{"formula": "fluorinated monoclinic HfO2(-111), with 18.3 F per nm²", "case": "reaction Hf(NMe2)3* + F* → Hf vacancy + HfF(NMe2)3(g) at a top Hf atom (originally bonded to 6 F; already out on the surface, 6.3 Å from its lattice site), in a rebuilt form of the surface, 1.31 nm² cell", "xc": "HSE06-D3(BJ)//r²SCAN+rVV10", "remark": "not checked against measurements; the last uptake includes an O atom's return to its site; the surface has many rebuilt forms, and lower ones may exist; the surface is metastable, as it has a lower form", "etch product desorption energy [eV]": 2.83}